Computed values

## non-crystalline In–Ga–Zn oxide with [In]:[Ga]:[Zn] = 3:1:1, O atom (neighbours Ga at 1.80 Å (which has 4 O), In at 2.06 Å (4 O), Zn at 2.06 Å (5 O); 3.22 Å from the defect) at an O vacancy (charge 0; the missing O was bonded to 3 In and 1 Ga; nearest metals Ga at 1.6 Å, In at 1.8 Å, In at 2.4 Å, In at 2.7 Å and In at 3.4 Å)
LAK with a full core hole on r2SCAN geometries results
remark: such values missed their lab check; a learned potential made the glass
oxygen K-edge absorption threshold shift ΔE relative to the same atom in the absence of the defect: -0.03 eV
O K-edge XAS spectral centroid relative to that of the same atom in the absence of the defect: 0.00 eV

## reaction Ru(Me-amd)(CO)2* → Ru(CO)2* + Me-amd* on Ru(0001), Me-amd: N,N'-dimethylacetamidinate
harmonic transition-state theory on RPBE//rev-vdW-DF2 results
remark: DFT didn't follow the whole path
log₁₀ of the forward rate constant k_f (s⁻¹) at 200 °C: 5.4
log₁₀ of the forward rate constant k_f (s⁻¹) at 300 °C: 7.0
log₁₀ of the forward rate constant k_f (s⁻¹) at 400 °C: 8.1
common logarithm of the rate constant of the back reaction in s⁻¹ per site, at 300 °C and unit coverages: 4.9

## reaction HCl + Ge(OH)3(NHGe(OH)3) → Ge(OH)3(NH2) + GeCl(OH)3 in aqueous solution, in pure water, 1 M undissociated molecules, continuum solvation only
DLPNO-CCSD(T)/CBS//B3LYP-D4 plus ωB97M-V/SMD solvation results
remark: checked against only a few measurements
free-energy change ΔG from reactants to products at 25 °C: -45.7 kJ mol⁻¹

## surface reaction Ir(C2H5)F5(ads) + H(ads) → IrF5(ads) + C2H6(ads) on Ir(111)
harmonic transition-state theory on RPBE//rev-vdW-DF2 results
remark: the saddle is only one stage's, and another may be higher; DFT didn't follow the whole path; further bonds break past the saddle
base-10 logarithm of the per-site forward rate constant in s⁻¹ at 200 °C and unit coverages: -1.8
base-10 logarithm of the per-site forward rate constant in s⁻¹ at 300 °C and unit coverages: 0.8
base-10 logarithm of the per-site forward rate constant in s⁻¹ at 400 °C and unit coverages: 2.5
common logarithm of the rate constant of the back reaction in s⁻¹ per site, at 300 °C and unit coverages: 0.2

## gas-phase reaction HfCl3(NiPr2) → HfHCl3 + iPrN=CMe2
ωB97M-V//PBE0-D3(BJ) results
remark: not checked against measurements; the saddle lies below the separated products
ΔH‡ (298 K), one step: 163.5 kJ mol⁻¹
Gibbs free energy of activation at 298 K and 1 bar (one step): 165 kJ mol⁻¹
Gibbs free energy of activation at 500 K and 1 bar (one step): 164 kJ mol⁻¹
Gibbs free energy of activation at 700 K and 1 bar (one step): 164 kJ mol⁻¹

## β-Si3N4(10-10) (clean surface), etch step *NH + HF(g) → F (on 1 Si) + *NH-H (HF splitting its H-F bond; once the site has reacted with 1 HF), supercell cross-section 1.32 nm²
r2SCAN+rVV10 results
remark: the surface is metastable, as it has a lower form
bond length d_N–H in the product for the bond formed in the reaction: 1.02 Å

## gas-phase reaction ReH(CO)5 → Re(CO)5 + H
PBE0-D3(BJ) results
d(Re-H) to the leaving ligand in the reactant: 1.726 Å
Σ(Wiberg-Mayer bond orders) to the leaving ligand: 0.51
k_rel (relaxed force constant) of the bond undergoing dissociation: 209 N/m
Bader charge of the leaving ligand in the reactant: -0.28 e
vertical bond dissociation energy, electronic energy only: 314 kJ mol⁻¹

## gas-phase dissociation AlMe2(NHtBu)⁻ → AlMe(NHtBu)⁻ + CH3
ωB97M-V//ωB97X-D3(BJ) results
remark: not checked against measurements; the ion is at best metastable
reaction energy for dissociation at 0 K: 2.27 eV

## amorphous Si2N2O with 1.7 × 10¹⁴ NH2/cm², 3.4 × 10¹⁴ OH/cm² and 3.4 × 10¹⁴ NH/cm², etch step (*NH)2(*O)Si(OH) + HCl(g) → (*NH)(*O)SiCl(OH) + *NH2 (HCl breaking the Si-N back bond), Si site, starting coordination 2 O (1.62, 1.66 Å) + 2 N (1.70, 1.73 Å), rupture of the 1.73 Å bond, lateral cell area 1.18 nm²
RPBE//r2SCAN+rVV10 results
remark: not checked against measurements; a proton is already shared or passed in the adsorbed state; one patch of a glass that a learned potential made; one site of one small amorphous model; the surface is metastable, as it has a lower form
reactant adsorption energy (negative if bound): -0.31 eV

## In-doped 4H-SiC (P6₃mc, 1.3×10²¹ cm⁻³, 2.78% of C sites substituted), periodically repeated neutral dopants, h site coordinated by 4 Si, r2SCAN lattice constants of the pristine host, site symmetry 3m, no SOC
LAK on r2SCAN geometries results
remark: not checked against measurements; another form is close in energy, and other methods may prefer it
band velocity relative to the undoped band's (corrected for the array's band folding, valence band, at the level that one hole per dopant would reach): 0.91
retained unfolding weight (valence band, at the level for 1 hole per dopant): 77 %
share of the band on In (valence band, at the level that one hole per dopant would reach): 0.4 %
share of the band on the replaced atom before doping (valence band, at the level that one hole per dopant would reach): 2.1 %

## one Cr atom on free-standing monolayer 1H-MoSe2 with one Se vacancy in the upper face, at the transition state for passing through
r2SCAN+rVV10 results
energy cost of deforming the sheet: 4.58 eV

## F on O's site in amorphous In-Ga-Zn oxide (In:Ga:Zn = 1:3:2), at an O site originally bonded to Ga at 1.84 Å, Zn at 1.98 Å, Ga at 2.01 Å, Zn at 2.16 Å
DD-PBE0 results
remark: a learned potential made the glass; not checked against measurements; one site in one model
V_O filling energy per ½F2 (charge 0 vacant, +1 occupied, ε_F at the CBM, negative if energy is released): -3.47 eV
V_O filling energy per ½F2 (charge +2 vacant, +1 occupied, ε_F at the CBM, negative if energy is released): -4.44 eV

## polar orthorhombic (Pca21) Hf0.5Zr0.5O2 with Ge on 6.25% of the cation sites, (111) film, 0% biaxial strain, one Hf15Zr15Ge2O64 SQS
r2SCAN+rVV10 results
remark: not checked against measurements
calculated VBM–CBM gap (counting any defect levels): 4.4 eV

## gas-phase reaction V(NtBu)Me3 → V(NtBu)Me2 + Me
PBE0-D3(BJ) results
reaction enthalpy for bond cleavage at 298 K: 233.0 kJ mol⁻¹
entropy of reaction, ΔS_rxn (T = 298 K, P = 1 bar): 159 J/(mol K)

## Zn-Ti co-doped wurtzite GaN with 16.7% Zn and 16.7% Ti on the cation sites, (0001) film, -2% biaxial strain, one Ga32Zn8Ti8N48 SQS
r2SCAN results
remark: the same calculation in r2SCAN+rVV10 missed its lab check
basal-plane high-frequency permittivity ε_∞,11, 3 ∥ c: 6.09
ion-clamped dielectric constant parallel to c: 6.40

## an isolated pair of neutral Ba and Ir atoms, lowest electronic state found, spin-unrestricted
scalar-relativistic r2SCAN results
⟨S²⟩ at 0.4 Å: 0.76
⟨S²⟩ at 0.45 Å: 3.76
⟨S²⟩ at 0.5 Å: 3.76
⟨S²⟩ at 0.6 Å: 3.76
⟨S²⟩ at 0.7 Å: 3.76
⟨S²⟩ at 0.8 Å: 3.76

## dissociation of gaseous Rh(CO)(PF3) into Rh(PF3) and CO
B2GP-PLYP-D3(BJ)//ωB97X-D3(BJ) results
remark: not checked against measurements
dissociation energy at 0 K: 1.59 eV

## reaction [NbOF3(OH)(H2O)]⁻ + HF ⇌ [NbOF4(H2O)]⁻ + H2O in aqueous solution
PBE0-D3(BJ)/SMD//B3LYP-D4 with no outer waters results
remark: not checked against measurements, and ωB97M-V/SMD's mean absolute error on binding constants is 8.1 log units
log K_eq at 25 °C: 8.4

## neutral loss of SiH3 on electron ionization of gaseous Ge(SiH3)3 (products: Ge(SiH3)2⁺ + SiH3 + 2 e⁻)
B2GP-PLYP-D3(BJ)//ωB97X-D3(BJ) results
remark: not checked against measurements
thermochemical onset at 0 K: 10.11 eV

## amorphous In-Ga-Zn oxide (In:Ga:Zn = 1:2:1), O atom (bonded to 2 Ga and 1 Zn; 3.34 Å from the defect) at an O vacancy (charge +2; the missing O was bonded to 2 Ga and 1 Zn; nearest metals Zn at 2.2 Å, Ga at 2.3 Å, Ga at 2.3 Å, Ga at 3.0 Å and Ga at 3.2 Å)
LAK on r2SCAN geometries results
remark: such values missed their lab check; a learned potential made the glass
¹⁷O QCC (C_Q): 4.22 MHz

## the reaction CHCHCHCHCHCO* → CCHCHCHCHCO* + H* on Rh(111)
harmonic transition-state theory on rev-vdW-DF2 results
remark: this method missed its lab check on barriers
log₁₀ of the forward rate constant k_f (s⁻¹) at 200 °C: 10.5
log₁₀ of the forward rate constant k_f (s⁻¹) at 300 °C: 11.0
log₁₀ of the forward rate constant k_f (s⁻¹) at 400 °C: 11.4
common logarithm of the rate constant of the back reaction in s⁻¹ per site, at 300 °C and unit coverages: 8.2

## SiH2(NEt2)2 adsorbed on bare monoclinic HfO2(-111), molecular adsorption, coverage 0.57 nm⁻²
r2SCAN+rVV10 results
remark: not checked against measurements
electronic adsorption energy ΔE_ads, exothermic negative: -2.12 eV

## 3C-SiC (F-43m) with P on 6.25% of the C sites (3.0×10²¹ cm⁻³), periodic array of neutral dopants, at the undoped r2SCAN lattice, no spin-orbit coupling
r2SCAN results
remark: not checked against measurements
Fermi level relative to the conduction band minimum in the rigid-band model of the undoped host with the same number of electrons: 0.960 eV
g(E_F) of the undoped host in the rigid-band model at equal electron concentration: 5.6e+21 per eV per cm³

## amorphous Al2O3 with 7.2 OH per 100 Å² of surface, Mo(CO)6 adsorbed on a full inhibitor layer of butylphosphonic acid (bound by BuPO3H2 + OH* → PC4H10O3* + H2O; 5.4 per nm²), less one molecule per cell,, cell footprint 1.11 nm², gas pressure set to 10 Pa
transition-state theory on r2SCAN+rVV10 results
remark: not checked against measurements; one patch of a glass that a learned potential made; the reference layer relaxed to a lower form; the slab has a lower form; with estimated vibrations
log10 of the equilibrium site occupancy (fraction of sites) by the intact molecule at 250 °C, neglecting reactions: -7.4